DFT results

With HSE06 hybrid DFT, we obtain for Na₂Cu₂ZrO₄ [C2/m, monoclinic] a calculated direct band gap of 3.731 eV.

With HLE17, we obtain for MgPbSe₂ [P3̄m1, trigonal] a CBM effective mass of 0.33 m0.

Calculations on CaSbS₂Br [C2/m, monoclinic] with PET-MAD-S 1.6+D3(BJ) (machine-learned potential) yield a V/N of 26.6 A^3/atom.

With r2SCAN+D3(BJ)+SOC, we obtain for ordered In₀.₂₅Ga₀.₇₅As₀.₂₅Sb₀.₇₅ [R3m, rhombohedral] ((0001) plane strained biaxially by -1.5%) a mean density of states in a window of roughly ±0.2 eV centred on E_F of 0.028 states/eV per atom.

With HISS, we obtain for HfNbVN₃ [P312, trigonal] a V/N of 10.8 A^3/atom.

With rev-vdW-DF2, we obtain for CdZn₂As₂ [R3̄m, rhombohedral] a V/N of 20.6 A^3/atom.

Calculations on ordered InOI₀.₇₅Br₀.₂₅ [Cm, monoclinic] with DD-r2SCANH+SOC yield a calculated energy band gap of 2.37 eV.

With GGA-PBEsol, we obtain for RuSn₂ [I4/mcm, tetragonal] a calculated energy band gap of 0.00 eV.

With HSE06 hybrid DFT, we obtain for IrGe₂ [Pnnm, orthorhombic] a mean density of states in a window of roughly ±0.4 eV centred on E_F of 0.302 states/eV per atom.

Calculations on ordered Cd₀.₈Hg₀.₂Se₀.₂Te₀.₈ [I4̄, tetragonal] (under uniaxial strain of -2.4% in the [110] direction) with rev-vdW-DF2 (remark: doubtful: the gap is so narrow that the bands may be crossed or inverted) yield a calculated energy band gap of 0.12 eV.

With GGA-PBEsol, we obtain for V2Pd5Pt [I4/mmm] (remark: not the ground state) a magnetic moment of 0.30 μB/atom.

With r2SCAN+D3(BJ)-ATM, we obtain for YScGe₂O₇ [C2, monoclinic] ((001) plane strained biaxially by -0.8%) a V/N of 12.9 A^3/atom.